Computed values

Formula & Space group & Method & Result \\
\hline
CaMgF4 & P4/mmm & HSE06 hybrid DFT & crystallographic density D_x 3.283 g cm⁻³; average nearest-neighbor distance 2.224 Å; mean separation ⟨d⟩ between calcium and its 8 closest neighbors 2.315 Å; mean separation ⟨d⟩ between magnesium and its 8 closest neighbors 2.205 Å \\
Ca2Fe2O4BrCl & Cm & r2SCAN meta-GGA & crystallographic density D_x 3.654 g cm⁻³; average nearest-neighbor distance 2.193 Å; cell parameter a 10.14 Å; b lattice parameter 3.835 Å; lattice parameter c 8.927 Å; angle β between the conventional lattice vectors a and c 103.7 deg \\